When the band of the symmetric Si-Cl stretch of Cl bonded to Si (mixed with the Si-Si stretch of Si bonded to C, two Cl and Si; one mode per cell) at the reacting site after the step Si-H* + Si(nPr)Cl3 → Si-Si(nPr)Cl2* + HCl on H/Si(100)-(2×1) at 1 ML coverage (one H on each dimerized Si) (cell covering 1.2 square nanometres) is calculated with rev-vdW-DF2 (remark: the product may have lower forms), the harmonic frequency is 497 cm-1.
We ran PBEsol at r²SCAN's lattice on B on Si's site next to F on O's site in α-quartz SiO2 (P3221) (charge 0, C1 symmetry, local vibrational mode: the 2nd highest of 5) (remark: its lab check passed, but had no case like this) and found that its harmonic vibrational frequency is 1323 cm-1.